Simulation summary

CsRu(SO4)2 in R-3 was studied in r2SCAN, where its largest on-site spin moment (sphere-integrated) equals 0.64 Bohr magnetons. Y2Fe2Al in Immm was studied in r2SCAN, where its largest on-site spin moment (sphere-integrated) equals 2.46 Bohr magnetons. Within r2SCAN+U, Sr2InNpO6 in P21/c is found to have a largest on-site spin moment (sphere-integrated) of 1.83 Bohr magnetons and an energy of the most stable non-altermagnetic spin configuration with respect to the most stable altermagnetic one of -1.3 meV per magnetic atom. Within r2SCAN+U, Na2CuO2 (sodium copper oxide) in Immm is found to have a largest on-site spin moment (sphere-integrated) of 0.63 Bohr magnetons. YFeO3 (yttrium iron oxide) in P63/mmc was studied in r2SCAN+U, where its largest on-site spin moment (sphere-integrated) equals 3.87 Bohr magnetons. YMnInBr6 (yttrium manganese indium bromide) in P-31c was studied in r2SCAN+U+rVV10, where its largest on-site spin moment (sphere-integrated) equals 4.56 Bohr magnetons. Within r2SCAN, Zn2Ir2CoFeTa2 in P-4m2 is found to have a largest on-site spin moment (sphere-integrated) of 2.18 Bohr magnetons. Within r2SCAN, Na3Cr2H9 (sodium chromium hydride) in P-3m1 is found to have a largest on-site spin moment (sphere-integrated) of 2.03 Bohr magnetons. Within r2SCAN, Y5Co2Pd in I4/mcm is found to have a largest on-site spin moment (sphere-integrated) of 1.22 Bohr magnetons and an energy of the most stable non-altermagnetic spin configuration with respect to the most stable altermagnetic one of -32 meV per magnetic atom. CuReF6 (copper rhenium fluoride) in P-1 was studied in r2SCAN, where its largest on-site spin moment (sphere-integrated) equals 1.32 Bohr magnetons. FeRhGe2 in Pmc21 was studied in r2SCAN, where its largest on-site spin moment (sphere-integrated) equals 2.56 Bohr magnetons and its energy of the most stable non-altermagnetic spin configuration with respect to the most stable altermagnetic one equals -97 meV per magnetic atom. Within r2SCAN, Fe4Rh5In intermetallic in P4/mmm is found to have a largest on-site spin moment (sphere-integrated) of 3.45 Bohr magnetons. FeSe2O5 in C2/c was studied in r2SCAN+U, where its largest on-site spin moment (sphere-integrated) equals 3.50 Bohr magnetons. Within r2SCAN+U, Sr2MnPdO6 (strontium manganese palladium oxide) in R-3m is found to have a largest on-site spin moment (sphere-integrated) of 2.59 Bohr magnetons. Within r2SCAN, HfCoSn in P-62m is found to have a largest on-site spin moment (sphere-integrated) of 1.24 Bohr magnetons, a splitting between spin-up and spin-down bands averaged over the top 1 eV of filled states of 0.008 eV, an average spin splitting within 1 eV above the conduction band minimum of 0.013 eV, a maximum current spin polarization of 0.0 % and an energy of the most stable non-altermagnetic spin configuration with respect to the most stable altermagnetic one of 26 meV per magnetic atom. Within r2SCAN, Mg5MnSe6 in C2/m is found to have a largest on-site spin moment (sphere-integrated) of 4.45 Bohr magnetons.